At the r²SCAN+rVV10 level, the band of the skeletal bend at C bonded to Al and O (mixed with the skeletal bend at Al bonded to 9 Al and C; one mode per cell) at the reacting site after the step Ru(dmbd)(CO)3 → Ru(dmbd)(CO)2* + CO* (dmbd = 2,3-dimethylbutadiene) on bare Al(111) (1.1 nm² cell) (remark: such values missed their lab check in r2SCAN+rVV10; the product may have lower forms) shows a wave number (harmonic) of 315 1/cm and a vibrational wavenumber in the harmonic approximation with hydrogen exchanged for deuterium of 315 1/cm. At the PBEsol level, the band of the S-H stretch of SH bonded to Ge (one mode per cell) at the reacting site after the step H2S(g) → SH* + H* (at two bonded surface atoms (bare Ge and bare Ge)) on otherwise H-terminated Ge(110) (simulation cell of 1.4 nm²) (remark: not checked against measurements; the product may have lower forms) shows an IR intensity per cell with the field normal to the surface of 1.4 km/mol. At the r²SCAN+rVV10 level, a gain peak (mostly the C-O stretch of CO bonded to Co and Ir) in the infrared difference spectrum (after less before, reacting groups only, field normal to the surface, 20 cm-1 line width) of the step CoCp(CO)2 → Co(C5H5)(CO)* + CO* on bare Ir(111) (1.0 nm² cell) (remark: not checked against measurements; the product may have lower forms) shows a ΔI_IR gained per cell (equal-height single line) of 70 km/mol. At the optB88-vdW//rev-vdW-DF2 level, the reaction AlH2(acac)* → AlH(acac)* + H* on Al/Cu-terminated θ-CuAl2(101) (acac: acetylacetonate) (remark: the same calculation in rev-vdW-DF2 missed its lab check; the surface itself rearranges) shows an activation energy from the adsorbed reactant of 0.21 eV and a saddle-point energy with respect to the gaseous reactant of -1.42 eV.